r2SCAN meta-GGA gives an O atom (bonded to 1 Ga and 2 Zn; 2.83 Å from the defect) at an O vacancy holding one H (charge +1; as H on metal; the missing O was bonded to 2 In, 1 Ga and 1 Zn; nearest metals In at 2.0 Å, Zn at 2.1 Å, Ga at 2.2 Å, In at 2.8 Å and Zn at 3.2 Å) in amorphous InGaZnO4 (remark: not checked against measurements; a learned potential made the glass; without the cell's charged background, about 0.2 eV higher per unit of positive charge; with the core hole its sign may differ) an initial-state contribution to the O 1s binding energy shift from the average over O atoms in the defect-free film of -0.08 eV and an O 1s binding energy shift in the initial-state approximation, relative to the same atom without the defect of 0.20 eV.